HSE06 run on N on O's site near the interface of amorphous HfO2 on amorphous InGaZn4O7, 1.9 Å into the amorphous InGaZn4O7 from interface 2, at a site bonded to 1 Ga + 1 In + 2 Zn (remark: one site in one model; one charge is only metastable; the glass itself may hold the carrier; includes a wider rearrangement of the stack; not converged with the cell's size; this method missed its lab check) finished: +3/+2 trap level above the valence band edge of amorphous InGaZn4O7 = 3.16 eV, conduction band minimum of amorphous InGaZn4O7 minus the (+3/+2) charge transition level = -0.69 eV, +3/+2 trap level above the valence band edge of amorphous HfO2 = 3.18 eV, conduction band minimum of amorphous HfO2 minus the (+3/+2) charge transition level = 2.37 eV
r2SCAN run on Ru2Al3 in #139, Cu diffusion via vacancies, substitutional on the Ru site, paired with V_Ru (remark: this method missed its lab check; an upper bound) finished: Q at fixed vacancy concentration = 3.02 eV
r²SCAN-D4//ωB97X-D3(BJ) run on reaction of RuHCl3 with H2 to form RuH2Cl2 and HCl in the gas phase (remark: the same calculation in ωB97M-V missed its lab check on activation energies; a ground state's spin is unsure) finished: activation enthalpy at 298 K relative to the separated reactants on the singlet surface = 59.5 kJ mol⁻¹
r²SCAN+rVV10 run on wurtzite Al0.86Sc0.14N(0001) capacitor with short-circuited Al(111) electrodes, thickness 8 cation layers, zigzag-chain ordering of the minority cation, fcc-Al strained to the film's in-plane lattice, single domain, abrupt interfaces, P pointing from the first layer to the last (remark: not checked against measurements; an electrode reconstructed) finished: cation–anion polar displacement along the film normal in cation plane 7 = 0.56 Å, cation–anion polar displacement along the film normal in cation plane 8 = 0.60 Å
r2SCAN run on amorphous InGaZnO4, In atom (bonded to 5 O; to 6 O without the defect; 2.05 Å from the defect) at an O vacancy holding one H (charge -1; as H on metal; the missing O was bonded to 3 In and 1 Zn; nearest metals In at 2.1 Å, In at 2.1 Å, In at 2.4 Å, Zn at 2.4 Å and Zn at 3.0 Å) (remark: not checked against measurements; a learned potential made the glass; it may ionize in a larger cell; metals trap two of the electrons, and in HSE06 such forms are almost never as stable as charge +1; without the cell's charged background, about 0.2 eV higher per unit of positive charge; with the core hole its sign may differ) finished: initial-state In 1s core-level shift (CLS) from the mean In binding energy in the defect-free film = 0.02 eV, defect-induced initial-state shift in the In 1s binding energy of the same atom = 0.34 eV
G0W0 from r²SCAN + r²SCAN relaxation energies run on YAG garnet, B interstitial (remark: a lower state may be missing; a charge may not be stable; the carriers may be the host's own; the host's gap may be too narrow; not converged with the cell's size; not checked against measurements) finished: ε(-2/-3) − Ev = 6.62 eV
ωB97M-V//r²SCAN+rVV10 run on amorphous Al2O3 with 7.2 F per nm², ligand transfer F* + SiCl(CH3)3 → Cl* + SiF(CH3)3, which hands Cl to a top Al atom (originally bonded to 2 O and 2 F), 1.11 nm² cell (remark: r2SCAN+rVV10 missed its lab check on barriers; one patch of a glass that a learned potential made; the barrier may be largely the molecule's release from another site; the surface is metastable, as it has a lower form) finished: activation energy Ea, referenced to the adsorbed state = 0.99 eV, energy of the transition state relative to the isolated reactants = 0.12 eV, transition-state energy relative to the adsorbed products = 0.75 eV
r2SCAN run on AlAs (aluminum arsenide), substitutional Cr impurity at the Al site, M_tot = 2 μ_B at q = +1, M_tot = 3 μ_B at q = 0 (remark: may be a broken-symmetry spin state; such values missed their lab check) finished: reorganisation energy λ for q = +1, starting at the q = 0 equilibrium geometry = 0.18 eV, mean number of phonons emitted (Huang–Rhys factor) on relaxing in charge state +1 from the charge 0 geometry = 11, effective phonon energy ħΩ in charge state +1, along the +1/0 configuration coordinate = 15 meV, reorganisation energy λ for q = 0, starting at the q = +1 equilibrium geometry = 0.19 eV, mean number of phonons emitted (Huang–Rhys factor) on relaxing in charge state 0 from the charge +1 geometry = 11, effective phonon energy ħΩ in charge state 0, along the +1/0 configuration coordinate = 16 meV
r²SCAN ΔSCF run on 4H-SiC in P63mc, Al on Si's site next to Si on C's site, 4H polytype, charge +1, on the Si site with 4 C at 1.88 to 1.89 Å and the C site with 4 Si at 1.89 Å, atom: Al with 4 C at 1.92 to 2.25 Å and 4 Si at 2.47 to 2.57 Å, part of the defect (remark: such values missed their lab check, which had only other elements) finished: Al 2p BE shift referenced to the aluminum-on-silicon defect with charge -1 = 1.68 eV, initial-state component of the Al 2p XPS chemical shift, referenced to aluminum substituting for silicon in the -1 charge state = 1.77 eV, Al 2p XPS shift due to final-state effects (referenced to aluminum substituting for silicon in the -1 charge state) = -0.09 eV
r2SCAN run on In-Ga-Zn oxide (amorphous, 3:1:2 metal atomic ratio), Zn atom (neighbours O at 1.91, 1.91 and 2.01 Å; H at 1.70 Å; nearest metal In at 2.97 Å; 1.7 Å from the defect) at interstitial H (charge -1; as H on metal; nearest metals Zn at 1.7 Å, In at 1.9 Å, In at 2.2 Å, In at 2.8 Å and In at 3.2 Å) (remark: not checked against measurements; a learned potential made the glass; usually not the lowest form at this charge; without the cell's charged background, about 0.2 eV higher per unit of positive charge; with the core hole its sign may differ) finished: initial-state Zn 1s core-level shift (CLS) from the mean Zn binding energy in the defect-free film = 0.56 eV, defect-induced initial-state shift in the Zn 1s binding energy of the same atom = 0.70 eV
r²SCAN molecular dynamics run on fluorinated monoclinic HfO2(001), with 7.6 bridging F per nm², then modified (O replaced by 2 F: 0.9 per nm²), recoil ejection of HfF3 from the surface, kick along the outward normal to the group HfF3 as a whole with ligands that it shared with its neighbours, which has 4 Hf-O and 3 F-Hf bonds to the surface and whose Hf lies 2.30 Å below the highest atom, 1.06 nm² cell at 0 K, one trajectory after a recoil of 23.94 eV (remark: may be off, as the trajectory didn't conserve energy well) finished: ΔPE at 276.93 fs = 16.61 eV
r²SCAN ΔSCF run on amorphous In-Ga-Zn oxide (In:Ga:Zn = 1:4:1), O atom (neighbours Ga at 1.91 Å (which has 5 O), Ga at 1.97 Å (6 O), Ga at 2.02 Å (5 O), Zn at 2.17 Å (5 O)), defect-free, quenched sample 7 (remark: not checked against measurements; a learned potential made the glass) finished: O 1s core-level shift (CLS) from the mean O binding energy in the pristine film = -0.67 eV
harmonic transition-state theory on r²SCAN+rVV10//rev-vdW-DF2 run on CH3N(C)CHCNC* dissociation into CH3N(C)CHC* and CN* on Co(0001) (remark: the same calculation in rev-vdW-DF2 missed its lab check on barriers) finished: log₁₀ of the forward rate constant kf (s⁻¹) at 200 °C = 8.4, log₁₀ of the forward rate constant kf (s⁻¹) at 300 °C = 9.3, log₁₀ of the forward rate constant kf (s⁻¹) at 400 °C = 9.9, log10 of the site-normalized backward rate constant in s⁻¹ at unit coverages, 300 °C = 4.1
PBEsol on r²SCAN geometries run on Pd2Si in P-62m, Ta on Si's site, the lowest of the inequivalent sites (remark: not checked against measurements) finished: solution energy of Ta relative to bulk Ta and bulk Si = 2.01 eV
r²SCAN ΔSCF on r²SCAN+rVV10 geometries run on hydroxylated wurtzite ZnO(10-10), with 3.0 terminal OH, 3.0 bridging OH and 3.0 H2O per nm² of surface, Si atom (in Cl3Si; bonded to 3 Cl, and to O of the surface) of the adsorbed product of the step O-H* + SiCl4 → O-SiCl3* + HCl, coverage 0.75 × 10¹⁴ cm⁻² (remark: not checked against measurements; the product may have lower forms) finished: Si 2p3/2 CLS relative to Si coordinated to 4 Cl in an isolated SiCl4 molecule = -2.35 eV, initial-state part of BE(Si 2p3/2) − BE(2p3/2 of Si bonded to 4 Cl in SiCl4 gas) = -1.45 eV, final-state term of ΔBE(Si 2p3/2) vs. gas-phase SiCl4 (reference Si bonded to 4 Cl) = -0.90 eV
r2SCAN run on transport of a substitutional S atom with an accompanying vacancy on the Rh sublattice along the Σ3 (112)[1-10] symmetric tilt grain boundary of CsCl-prototype RhAl (remark: not checked against measurements; a path might leave an antisite behind) finished: migration energy along [11-1] = 4.13 eV, lowest activation energy for migration along the boundary minus that in the bulk = 0.28 eV, migration barrier in the easiest direction minus the bulk's, plus the segregation energy = -1.61 eV
r²SCAN+rVV10 run on isolated slab of 6 cation layers cleaved from bulk rutile TiO2 (P42/mnm) along the (110) plane, 2×1 cell, bare, 2 Sc_Ti + 1 V_O per 38 Å² cell, dopants in the second cation layer (remark: not checked against measurements; the k-mesh can miss a band edge) finished: E_vac − E_VBM at the surface closest to the dopants = 7.08 eV, ionization energy I of the face farther from the dopants = 7.58 eV, electron affinity Eea of the film face nearer the dopant atoms = 4.80 eV, EEA at the face opposite the dopant side = 5.29 eV, theoretical E_gap (counting any surface states) = 2.28 eV
PBEsol on HSE06 geometries run on BN in F-43m, Si on B's site next to a vacancy of N, charge -1, spin 1/2, about C1 symmetry, nucleus: Si with 3 N at 1.89 to 1.97 Å and 3 B at 2.00 to 2.14 Å, part of the defect, 2.14 Å from the atom with the most spin finished: net unpaired spin inside the atomic Voronoi polyhedron = 0.186 electrons
HSE06 (relaxed in HSE06) run on O interstitial in amorphous In-Ga-Zn-O (In:Ga:Zn = 5:1:3) (remark: a learned potential made the glass; not checked against measurements; it may sooner change its charge at most sites; a lower hop is often missed) finished: standard deviation over sites of the lowest single-hop barrier (charge -2, the spare oxide ion moves on) = 0.20 eV, standard deviation over sites of the lowest single-hop barrier (charge 0, the O-O bond passes to another pair of O) = 0.27 eV
RPBE on r²SCAN+rVV10 geometries run on shorted FeCAP made of (001)-oriented Pca21 ZrO2 and Re(0001) electrodes, 8 cation monolayers, misfit taken up by straining the hcp Re, atomically abrupt interfaces, no domain walls, polarization referred to the cubic fluorite structure (remark: the same calculation in HSE06 missed its lab check; the electrode is strained by up to 6.0%) finished: Schottky barrier for electrons ΦBn (P away from the contact) = 1.22 eV, EC − EF at the interface that the polarisation points towards = 2.08 eV, hole Schottky barrier height with polarization pointing away from the interface = 2.75 eV, φBp at the interface where P points from the film into the electrode = 1.90 eV
PBEsol on HSE06 geometries run on β-gallium oxide, F–Zn defect pair (F_O–Zn_Ga), charge +1, spin 1/2, on the Ga site with 4 O at a mean 1.84 Å and the O site with 3 Ga at a mean 1.91 Å, about C1 symmetry, nucleus: Ga with 4 O at 1.82 to 1.90 Å, 1.9 Å from the atom with the most spin finished: e²qQ/h for ⁶⁹Ga = 24.5 MHz, net unpaired spin inside the atomic Voronoi polyhedron = -0.003 electrons
RPBE on rescaled rev-vdW-DF2 geometries run on Ir in place of one Ru atom 2.1 Å below the Al/Ru-terminated RuAl(110) surface (remark: the same calculation in rev-vdW-DF2 missed its lab check on pure metals) finished: substitution energy of Ir for Ru relative to bulk Ir and bulk Ru = -0.76 eV, solute segregation energy (zero at the corresponding site 4.2 Å deep, negative where this site is more stable) = 0.07 eV
RPBE//rev-vdW-DF2 run on reaction Al(C2H5)(EtCp)* → Al(EtCp)* + C2H5* on Al-terminated NiAl(100) (remark: this method puts whole depositions too far uphill; an adsorbate's ring lies on the surface, and has nearly left its metal) finished: reaction energy with each species adsorbed separately = -0.24 eV
CCSD(T)//ωB97X-D3(BJ) run on metathesis reaction ScCl3 + Ga(CH3)3 → Sc(CH3)Cl2 + Ga(CH3)2Cl in the gas phase (remark: not checked against measurements) finished: 298 K reaction enthalpy = 71.9 kJ mol⁻¹